Simulation summary

At the r²SCAN+rVV10 level, ScPbIO6 in P312 shows an electron effective mass of 0.76 mₑ.
According to DFT-r2SCAN, Cr6PdGa in Pm-3, no. 200 has a volume per atom of 12.0 Å^3/atom.
At the GW (G0W0 from PBEsol) level, Cs2AuAs in Cmcm, no. 63 (using the Cs2AuSb cell parameters) shows a computed band gap of 1.29 eV.
According to PET-OMat-S (machine-learned potential), Cs2Rh2NiS4 in Cm, no. 8 has a volume per atom of 26.1 Å^3/atom.
According to DFT-PBEsol, In4Al2NP5 in Pm, no. 6 has a formation energy per atom of -0.23 eV atom⁻¹.
At the DFT-HSE06 level, a sheet of CdSn5O6 (remark: doubtful: this k-mesh is coarse for a metal) shows a conduction band minimum below the vacuum level of 3.02 eV.
According to DFT-PBEsol, Cs3RbIr2Cl2Br10 in Pmm2, no. 25 (P = 2 GPa) has a volume per atom of 28.2 Å^3/atom.
At the DFT (LDA) level, TiMn2Te6 in C2/m, no. 12 (+4.5% [010]/[001] shear strain) shows a magnetic moment of 0.55 Bohr magnetons per atom.
According to DFT-r2SCAN, Nb4Ge3 in I4/mmm, no. 139 has a crystallographic density Dx of 8.283 g/cm^3, an average distance from each atom to its closest neighbor of 2.761 Å, a lattice parameter a of 3.464 Å, a lattice parameter c of 19.70 Å and a Ge-site bond distance averaged over the first neighbor shell of 2.957 Å.
At the DFT-PBEsol level, orthorhombic AgAlO2 ((001) plane strained biaxially by -0.5%) shows an onset of the high-absorption region (α ≥ 10/μm) of 3.548 eV, a power reflection coefficient at 589 nm of 13.69 %, an optical constant n at 589 nm of 2.159, an extinction coefficient κ (λ = 589 nm) of 0.164, an optical constant n at 193 nm of 2.075 and an extinction coefficient κ (λ = 193 nm) of 0.879.
At the DFT-PBEsol level, Au4Cu3In in I4/mmm shows a formation energy per atom of -0.08 eV atom⁻¹.
At the DFT-HSE06 level, Ti2Si2MoC5 in P3m1, no. 156 (ordered, space group P3m1, 25% unlike pairs) shows a DOS within ~0.4 eV of EF of 0.240 states/eV per atom.